formula, symmetry, system, theory, remark, result
Cr₂Nb₂HfN₅, Imm2, -, HSE06 hybrid DFT, doubtful: it includes the strain energy of another functional's geometry, energy of formation -1.0 eV per atom
Mg3Pb3Se5Te, P3m1, -, DFT-LDA, doubtful: it includes the strain energy of another functional's geometry, energy of formation -0.7 eV per atom
PF3, P63, at 3 GPa, optB88-vdW, -, theoretical band gap 5.8 eV
ZnRuPd6, P4/mmm, -, MACE-MPA-0 (machine-learned potential), -, volume 15 Å³ per atom
Sc7BiO4Se8, I4mm, on the lattice of Sc7BiO4S8, r2SCAN meta-GGA, -, mean distance to the nearest neighbour 2.340 Å; mean distance from the Se site to its first shell of neighbours 2.624 Å
Li₃AsSSe₃, Cm, -, GGA-PBEsol, -, volume 22 Å³ per atom
FeS₆F₂, P1̄, ferromagnetic order, rev-vdW-DF2, -, energy of formation -0.6 eV per atom
Cu₄RhTa, F4̄3m, -, r2SCAN-L, -, theoretical band gap 0.0 eV